ordered CdSe0.5S0.5 (space group P-4m2), neutral sulfur antisite on the selenium site, 32-atom host supercell, chemical potentials taken from the elemental phases by PBEsol → formation energy E_f -0.15 eV